Calculated properties

| Formula | Space group | Theory | EBP − E_VBM (shifted) [eV] |
|---|---|---|---|
| Cd4TeS3 | R3m | derived from HSE06 and from an estimate of the branch point (r²SCAN) | 0.543 |
| CaBe2As2 | P-3m1 | derived from HSE06 and from an estimate of the branch point (r²SCAN) | 0.128 |
| Ba4P2O | Cmce | derived from HSE06 and from an estimate of the branch point (r²SCAN+rVV10) | 0.973 |
| TlIn2GaTe4 | I222 | derived from HSE06 and from an estimate of the branch point (r²SCAN) | 0.231 |
| CuAu-I GaAlAs2 | - | derived from HSE06 and from an estimate of the branch point (r²SCAN) | 0.742 |
| Al2SbAs | I-42d | derived from HSE06 and from an estimate of the branch point (r²SCAN+rVV10) | 0.674 |
| Ca3AsBr3 | Pm-3m | derived from HSE06 and from an estimate of the branch point (r²SCAN) | 0.734 |